According to DFT-PBEsol, trigonal ordered Ge0.25Si0.75O2 (space group No. 143) (external pressure of 1.5 GPa) has a hole effective mass mh* harmonically averaged over directions of 1.907 m_0.